r²SCAN run on triclinic InAsO4·H2O [P-1] finished: electron–LO-phonon coupling constant α_e = 1.91, electron-polaron binding energy E_b = 117 meV, electron polaron effective mass = 0.55 m0, valence-band Fröhlich constant = 6.35, effective LO phonon energy ħω_LO = 59 meV
r2SCAN+SOC run on nalipoite (NaLi2PO4), hole transport (remark: The holes are so heavy that they may hop rather than move in bands, which the calculation assumes) finished: S at carrier concentration 1e+18 cm⁻³ and T = 300 K = 769 uV/K, S at carrier concentration 1e+19 cm⁻³ and T = 300 K = 571 uV/K, S at carrier concentration 1e+20 cm⁻³ and T = 300 K = 373 uV/K, S at carrier concentration 1e+21 cm⁻³ and T = 300 K = 180 uV/K